With r2SCAN with HSE06 band edges, we obtain for gadolinium substituting for boron in BN in F-43m, No. 216 (μi = μi(pure element) for every species) (remark: not converged with the cell's size; the guest's 4f shell is frozen; not checked against measurements) a formation energy with the Fermi level at midgap of 10.85 eV and an equilibrium charge state for a mid-gap Fermi level of 0.00 e.